Computed values

| crystal | symmetry | case | functional | remark | result | measured |
|---|---|---|---|---|---|---|
| PtAl2 (platinum dialuminide) | I4/mmm, no. 139 | (001) in-plane biaxial strain of -3% | DFT-PBE | - | a 3.308 Å; unit-cell edge length c 8.049 Å; ρ 9.390 g/cm^3; mean nearest-neighbour (NN) spacing 2.621 Å; d_min(Pt–first shell) 2.675 Å; first-shell Pt bond distance (max.) 2.728 Å | unstrained PtAl2 (Fm-3m): density = 7.963 g/cm³ (X-ray) |
| ordered AlAs0.5Sb0.5 | R3m, no. 160 | (11-20) in-plane biaxial strain of +1% | DFT-PBE | - | a 4.257 Å; unit-cell edge length c 20.96 Å; ρ 3.825 g/cm^3; mean nearest-neighbour (NN) spacing 2.553 Å; d_min(As–first shell) 2.504 Å; first-shell As bond distance (max.) 2.577 Å | - |
| B2 SrCd | - | - | DFT-PBE | - | a 4.065 Å; ρ 4.944 g/cm^3; mean nearest-neighbour (NN) spacing 3.521 Å | a = 4.011 Å (CsCl type) |
| Mn3PbSO8 | Fdd2, no. 43 | - | PBE+U | - | a 5.421 Å; b-axis lattice constant 10.01 Å; unit-cell edge length c 25.62 Å | - |
| Ta3FeAl2C | Fd-3m, no. 227 | - | DFT-PBE | - | a 11.59 Å | - |
| KBiHf2O6 | Pmm2 | at 7.5 GPa | DFT-PBEsol | - | a 4.016 Å; b-axis lattice constant 8.171 Å; unit-cell edge length c 4.098 Å; ρ 8.657 g/cm^3; mean nearest-neighbour (NN) spacing 2.119 Å; d_min(K–first shell) 2.805 Å | - |
| Fe2GaN | P21 | +3% biaxial strain in the (010) plane | DFT-PBEsol | - | a 4.492 Å; b-axis lattice constant 4.514 Å; unit-cell edge length c 4.521 Å; ρ 7.596 g/cm^3; mean nearest-neighbour (NN) spacing 1.932 Å; d_min(Ga–first shell) 2.183 Å | - |
| ordered Ge2.5Si0.5N4 | I-4, no. 82 | - | DFT-PBEsol | - | a 6.770 Å; unit-cell edge length c 6.712 Å; ρ 5.434 g/cm^3; mean nearest-neighbour (NN) spacing 1.806 Å | - |
| CrMn3O8 | C2/m, no. 12 | - | DFT-PBE | - | a 8.872 Å; b-axis lattice constant 5.768 Å; unit-cell edge length c 4.432 Å; ρ 5.049 g/cm^3; mean nearest-neighbour (NN) spacing 1.892 Å; angle β between the conventional lattice vectors a and c 90.02 deg | - |
| Hf2ZrV | Imm2, no. 44 | (001) in-plane biaxial strain of +0.5% | DFT-PBE | - | a 3.398 Å; b-axis lattice constant 9.892 Å; unit-cell edge length c 4.907 Å; ρ 10.05 g/cm^3; mean nearest-neighbour (NN) spacing 2.817 Å; d_min(Hf–first shell) 2.798 Å | - |
| Sr2NiTeO6 | I4/m, no. 87 | - | DFT-PBEsol | not the ground state | a 5.507 Å; unit-cell edge length c 8.065 Å; ρ 6.212 g/cm^3; mean nearest-neighbour (NN) spacing 2.074 Å | Sr2NiTeO6 (monoclinic distorted perovskite, C2/m): density = 6.15 g/cm³ (X-ray density, X-ray diffraction) |
| MgCl2 (magnesium chloride) | - | two-dimensional (2D) nanosheet | DFT-PBE | - | a 3.664 Å; mean nearest-neighbour (NN) spacing 2.522 Å; height difference Δz between the highest and lowest atoms 2.748 Å | - |